DFT results

According to r2SCAN, an upper bound, MgZn4Se5 (I-4) has a depth of the polar well of 0.0 meV per atom and a barrier to reversing the polarisation of 0.0 meV per atom.
According to r2SCAN, with independent particles, PbAs3 (C2/m, #12) has a film's extinction coefficient k at 193 nm of 2.24, a film's refractive index n at 193 nm of 0.90 and a thickness for an optical density of 3 at 193 nm of 50 nm.
At the DFT (r2SCAN) level, Fe5GaAl2 (P4/mmm, #123) shows a largest atomic moment of 2.75 μB and a magnetisation of 0.88 T.
According to Boltzmann equation in the hybrid HSE06, with Na's mass set to 6.9, NaGe2N3 (Cmc21, #36) (temperature: 300, mass of: Na, mass: 6.9) has a share of the lattice thermal conductivity that is tunnelling between modes at 300 K by the Boltzmann equation in HSE06, with one element's mass changed of 0.52 %, a share of the heat-carrying phonons' scattering that is by four-phonon collisions at 300 K by the Boltzmann equation in HSE06, with one element's mass changed of 4.1 %, a free path beyond which half of the heat is carried at 300 K by the Boltzmann equation in HSE06, with one element's mass changed of 186.7 nm, a lattice thermal conductivity along a at 300 K by the Boltzmann equation in HSE06, with one element's mass changed of 35.40 W/(m K), a lattice thermal conductivity along b at 300 K by the Boltzmann equation in HSE06, with one element's mass changed of 43.81 W/(m K) and a lattice thermal conductivity along c at 300 K by the Boltzmann equation in HSE06, with one element's mass changed of 44.41 W/(m K).
According to r2SCAN+rVV10, the (121) surface of Na2CdS2 (Ibam, #72) has a surface energy of 0.47 J/m2.
At the r2SCAN with the coupling to phonons level, La2PdGa3 (Pmc21, #26) (spin-orbit: if heavy) shows a Sommerfeld coefficient γ in r2SCAN, with any correction for spin-orbit coupling of 15.27 mJ/(mol K²).
At the hybrid DFT (HSE06) level, TaMo2O6 (P42/mnm, #136) shows a theoretical band gap of 1.05 eV.
According to DFT (r2SCAN), pyrochlore Er2V2O7 has a shear modulus of 101 GPa and a Young's modulus of 262 GPa.
According to DFT (r2SCAN), Co7Pt3 (C2/m) has a net magnetic moment of 1.50 μB/atom.
At the Eliashberg theory (on r2SCAN's linear response, with PBEsol's spin-orbit correction) level, Sc4SbTe3 (I4/mmm, #139) shows a Sommerfeld coefficient γ in r2SCAN, with any correction for spin-orbit coupling of 14.95 mJ/(mol K²), a superconducting temperature by anisotropic Eliashberg theory in r2SCAN, with any correction for spin-orbit coupling of 0.7 K, an electron-phonon coupling λ in r2SCAN, with any correction for spin-orbit coupling of 0.40, a superconducting temperature by isotropic Eliashberg theory in r2SCAN, with any correction for spin-orbit coupling of 0.3 K, a London penetration depth without defects in r2SCAN, with any correction for spin-orbit coupling of 58 nm and a coherence length without defects in r2SCAN, with any correction for spin-orbit coupling of 2003 nm.
According to DFT-PBEsol, Y5Ni2Sb (I4/mcm, #140) has a net magnetic moment of 0.00 μB/atom.
According to derived from AMSET without the carriers' screening of phonons (r2SCAN's bands fitted to HSE06's, with spin-orbit coupling), and from the phonons' Boltzmann equation (r2SCAN), kesterite Cu2ZnGeS4 (I-4, #82) has a peak figure of merit with electrons at 600 K for the lattice scaled from 300 K of 0.146.